Simulation summary

* TiOsGe (space group Ima2), (110) surface plane: r²SCAN γ_surf 2.05 J m-2
* NaGaP (space group C2/m), (201) surface plane: r²SCAN γ_surf 0.44 J m-2